With LAK, we obtain for In3Bi3Se7S in R3m a theoretical band-gap energy of 0.00 eV.
Calculations on Cd2GeS4 in I-42m with HSE06 yield a theoretical band-gap energy of 3.04 eV.
Calculations on carbon ditelluride (CTe2) in Pbcn (P = 1 GPa) with evGW0@r²SCAN yield a theoretical band-gap energy of 1.40 eV.
Calculations on MoMnAs in P-43m (under uniaxial strain of +0.75% in the [110] direction) with HSE06 yield a theoretical band-gap energy of 0.00 eV.
With HSE06, we obtain for Ga5AgSeS7 in R3m a theoretical band-gap energy of 1.09 eV.
With HSE06, we obtain for HNiOF in R3m (noncollinear tetrahedral spin configuration) a theoretical band-gap energy of 5.44 eV.
Calculations on In4GaB2P7 in Imm2 (+2% biaxial strain in the (010) plane) with BLYP+D3(BJ) yield a theoretical band-gap energy of 0.42 eV.
Calculations on BWO (Bi2WO6) in Aea2 (biaxially strained by -3% in the (001) plane) with r²SCANh yield a theoretical band-gap energy of 3.22 eV.